DFT results

C14H8O3 (space group C2/c) was studied in r²SCAN+rVV10, where its atomic volume equals 9.2 Å³/atom.

Within r²SCAN shifted to the HSE06 gap, Al9BO19Si2 (space group Cm) is found to have an index of refraction at 589 nm along a principal axis tilted 40° from a of 1.61, a refractive index n for 589 nm light polarised at 42° to the c axis of 1.62 and a n_b(589 nm) of 1.62.